DFT results

formula; space group; case; method; remark; result
Zr5Sn3B; No. 193; -; PBEsol + spin-orbit coupling; -; "superconducting energy gap 0.023 meV; London penetration depth λL 88 nm; coherence length ξ 2000 nm; electronic specific heat coefficient γ including electron-phonon enhancement 18 mJ/(K² mol of formula units); electronic density of states N(EF) for both spin directions 0.61 per eV per atom; plasma frequency 2.6 eV"
KSnPS4; No. 14; temperature: 300 K; r2SCAN meta-GGA; -; "median free path of the heat carriers 6.7 nm; v_median of heat-carrying phonons 1.5 km s⁻¹; median phonon lifetime (heat-carrying modes) 4.0 ps"
CdZn3Se4; No. 38; negative charge carriers (e⁻); r²SCAN + spin-orbit coupling; -; "Seebeck coefficient at 900 K and a carrier concentration of 1e+18 cm⁻³ -374 uV/K; Seebeck coefficient at 900 K and a carrier concentration of 1e+19 cm⁻³ -189 uV/K; Seebeck coefficient at 900 K and a carrier concentration of 1e+20 cm⁻³ -65 uV/K"
Dy3WO6(BO3); P63; -; r2SCAN meta-GGA; -; "phonon free energy at 50 K 76 meV/atom; phonon free energy at 100 K 75 meV/atom; phonon free energy at 200 K 65 meV/atom; phonon free energy at 298 K 49 meV/atom; phonon free energy at 600 K -36 meV/atom; phonon free energy at 1000 K -203 meV/atom"
RbErZnTe3; No. 63; -; r²SCAN+rVV10; -; "Rb a-axis RMS displacement at 298 K 0.139 Å; rms displacement of Rb along the b axis at 298 K 0.145 Å; root-mean-square displacement of rubidium along the c axis at 298 K 0.197 Å; Er a-axis RMS displacement at 298 K 0.100 Å; rms displacement of Er along the b axis at 298 K 0.133 Å; root-mean-square displacement of erbium along the c axis at 298 K 0.107 Å"
CrAsTe; P213; -; r²SCAN and PBEsol+U; -; highest infrared-active longitudinal optical mode frequency 254 1/cm
celestite (strontium sulfate); -; negative charge carriers (e⁻); HSE06 + spin-orbit coupling; -; "Seebeck coefficient at 600 K and a carrier concentration of 1e+18 cm⁻³ -489 uV/K; Seebeck coefficient at 600 K and a carrier concentration of 1e+19 cm⁻³ -293 uV/K; Seebeck coefficient at 600 K and a carrier concentration of 1e+20 cm⁻³ -120 uV/K"
T2-MgAl2C2; -; temperature: 600 K; r2SCAN meta-GGA; -; "median free path of the heat carriers 9.6 nm; v_median of heat-carrying phonons 5.9 km s⁻¹; median phonon lifetime (heat-carrying modes) 1.6 ps"
arsenopyrite-type RhP2; P21/c; electrons; r²SCAN + spin-orbit coupling; The undoped crystal's own electrons and holes change the coefficient by 10 μV/K or more up to 10¹⁹ per cm³ at 600 K and up to 10²⁰ at 900 K, and the second set's often at heavier doping and lower temperature too. Those values, of which some even have their sign reversed, hang on the gap, and on giving electrons and holes the same relaxation time. r2SCAN usually makes a gap too narrow. HSE06 gives these bands a gap of 0.81 eV; "Seebeck coefficient at room temperature and a carrier concentration of 1e+18 cm⁻³ -583 uV/K; Seebeck coefficient at room temperature and a carrier concentration of 1e+19 cm⁻³ -386 uV/K; Seebeck coefficient at room temperature and a carrier concentration of 1e+20 cm⁻³ -199 uV/K; Seebeck coefficient at room temperature and a carrier concentration of 1e+21 cm⁻³ -79 uV/K"
HoCuS2; No. 62; temperature: 300 K; r2SCAN meta-GGA; -; "grain-interior phonon thermal conductivity parallel to a at 100 nm grain size 1.2 W/(m K); single-grain lattice thermal conductivity κl (b axis, 100 nm grain) 2.0 W/(m K); intragrain lattice thermal conductivity along c for a grain size of 100 nm 1.2 W/(m K)"
MgZn2Te3; No. 9; negative charge carriers (e⁻); r²SCAN + spin-orbit coupling; -; "Seebeck coefficient at 600 K and a carrier concentration of 1e+18 cm⁻³ -350 uV/K; Seebeck coefficient at 600 K and a carrier concentration of 1e+19 cm⁻³ -173 uV/K; Seebeck coefficient at 600 K and a carrier concentration of 1e+20 cm⁻³ -114 uV/K"
AgPd2(PO4)2; No. 70; temperature: 300 K; r2SCAN meta-GGA; -; "grain-interior phonon thermal conductivity parallel to a at 100 nm grain size 4.9 W/(m K); single-grain lattice thermal conductivity κl (b axis, 100 nm grain) 2.4 W/(m K); intragrain lattice thermal conductivity along c for a grain size of 100 nm 3.0 W/(m K)"
Zr3GeO; Cmcm; -; r2SCAN meta-GGA; -; "maximum phonon wavenumber 448 1/cm; first moment of the normalized phonon density of states 217 1/cm; TD derived from the average phonon frequency 416 K; largest gap in the vibrational density of states (VDOS) 60 1/cm; phonon zero-point energy EZP 40.3 meV/atom; gravimetric heat capacity at constant volume (298 K) 0.311 kJ/(kg K)"
Ra3TiS5; I4/mcm; at 300 K; r²SCAN+rVV10; -; "third-order force as a percentage of the second-order force for classical thermal displacements 18; four-phonon share of heat-carrying phonon scattering in per cent 12; wave-like tunneling share of κL in percent 18"
BaCu2P4; No. 70; negative charge carriers (e⁻); r²SCAN + spin-orbit coupling; The undoped crystal's own electrons and holes change the coefficient by 10 μV/K or more up to 10²¹ per cm³ at 300 K, up to 10²¹ at 600 K and up to 10²¹ at 900 K, and the second set's often at heavier doping and lower temperature too. Those values, of which some even have their sign reversed, hang on the overlap, and on giving electrons and holes the same relaxation time. r2SCAN can close a real gap. HSE06 gives these bands no gap; "Seebeck coefficient at 600 K and a carrier concentration of 1e+18 cm⁻³ 1 uV/K; Seebeck coefficient at 600 K and a carrier concentration of 1e+19 cm⁻³ 0 uV/K; Seebeck coefficient at 600 K and a carrier concentration of 1e+20 cm⁻³ -4 uV/K; Seebeck coefficient at 600 K and a carrier concentration of 1e+21 cm⁻³ -24 uV/K"
BaLaCuSe3; Pnma; -; r²SCAN+rVV10; -; gravimetric heat capacity at constant volume (298 K) 0.252 kJ/(kg K)